Simulation summary

Formula  Case  Theory  Remark  Result
nitrogen substituting for oxygen in amorphous gallium zinc oxide with Ga:Zn = 1:1  at an O site with original bond lengths of 1.83 and 1.84 Å (Ga–O) and 1.98 Å (Zn–O)  HISS  a learned potential made the glass; not checked against measurements, and a related check on crystals missed; a single hole may be bound too weakly; one site in one model  correlation energy U including structural relaxation 1.72 eV
(Sc,Nb)-codoped HfO2 in the non-polar Pbcn phase, with Sc on 6.25% and Nb on 6.25% of cation sites  zero pressure, one Hf28Sc2Nb2O64 SQS  r2SCAN+rVV10  -  cell volume per cation 36.23 Å^3